r²SCAN+D3(BJ) gives CaAu2Sn2 in No. 12 an atomic volume of 24.0 Å^3/atom. PBEsol predicts that LaCo2BC in No. 107 has an atomic volume of 12.3 Å^3/atom. HISS predicts that CuPtAl3 in P2/c (2 + 2 superlattice) has an atomic volume of 15.4 Å^3/atom. SevenNet-l3i5 (machine-learned potential) gives LiRuNiGa in No. 216 an atomic volume of 12.6 Å^3/atom. PET-OMat-S (machine-learned potential) predicts that YRuPd in No. 74 has an atomic volume of 18.4 Å^3/atom. HSEsol predicts that MgP2 in No. 98 has an atomic volume of 21.0 Å^3/atom. PBEsol predicts that Ti3Te in No. 63 has an atomic volume of 17.9 Å^3/atom. MACE-MPA-0 (machine-learned potential) gives Zr2CuRh in No. 65 ((2,2) superlattice) an atomic volume of 17.7 Å^3/atom. r²SCAN+rVV10 predicts that Sn2CdGeSeSTe2 in No. 6 ((1,1) superlattice) has an atomic volume of 27.5 Å^3/atom. r2SCAN predicts that W2IrRh in No. 51 ((2,2) superlattice) has an atomic volume of 14.8 Å^3/atom. PET-OMat-S (machine-learned potential) gives Fe3AlSiGe in No. 123 ((1,1) superlattice) an atomic volume of 11.4 Å^3/atom. vdW-DF2 gives NaScS2 in P3m1 an atomic volume of 21.3 Å^3/atom.